Computed values

tetragonal P42/nmc HfO2 with Be substituting 3.12% of the cation sites and charge-compensating vacancies on 1.56% of the O sites, clamped to the polar phase's (001) plane at -2% biaxial strain, in its own lowest orientation, one quasi-random Hf31BeO63 cell; r²SCAN (remark: the same calculation in r2SCAN+rVV10 missed its lab check; the tetragonal cell is distorted, and is tetragonal only on average); energy relative to the polar orthorhombic Pca2_1 film 24.5 meV per formula unit
polar Pca2₁ ZrO2 containing Nd on 6.25% of cation sites together with compensating O-site vacancies on 1.56% of O sites, clamped to the polar phase's (111) plane at -2% biaxial strain, in its own lowest orientation, one quasi-random Zr30Nd2O63 cell; GGA-PBEsol (remark: not checked against measurements); energy relative to the polar orthorhombic Pca2_1 film -0.7 meV per formula unit
nonpolar orthorhombic Pbcn polymorph of HfO2 at an Gd cation fraction of 6.25% and a compensating O-vacancy site fraction of 1.56%, clamped to the polar phase's (001) plane at -2% biaxial strain, in its own lowest orientation, one quasi-random Hf30Gd2O63 cell; GGA-PBEsol (remark: not checked against measurements); energy relative to the polar orthorhombic Pca2_1 film 51.0 meV per formula unit
tetragonal P42/nmc HfO2 with Y substituting 6.25% of the cation sites and charge-compensating vacancies on 1.56% of the O sites, clamped to the polar phase's (111) plane at +1% biaxial strain, in its own lowest orientation, one quasi-random Hf30Y2O63 cell; HSE06 on r²SCAN+rVV10 geometries (remark: the same calculation in r2SCAN+rVV10 missed its lab check; the tetragonal cell is distorted, and is tetragonal only on average); energy relative to the polar orthorhombic Pca2_1 film 34.2 meV per formula unit